1. Ti6Nb2PdPt3 [I4mm]: DFT (r2SCAN) (remark: doubtful: the cell and its end members may not have kept one structure) alloy formation enthalpy from the P4/mmm parent compounds Ti3NbPd2 and Ti3NbPt2 -8.549 meV atom⁻¹